First-principles data

Crystal & System & Functional & Reaction enthalpy ΔH at T = 298 K [eV] \\
\hline
reaction MoHCp(CO)3(g) + 5 O2(g) → Mo(s) + 5 CO2(g) + 3 CO(g) + 3 H2(g) & - & CCSD(T) with measured sublimation enthalpies & -20.54 \\
reaction Ru(cymene)(chd)(g) + 16 HCOOH(g) → Ru(s) + 32 CO(g) + 27 H2(g) & chd: 1,3-cyclohexadiene, cymene: p-cymene & CCSD(T) with measured sublimation enthalpies & 24.05 \\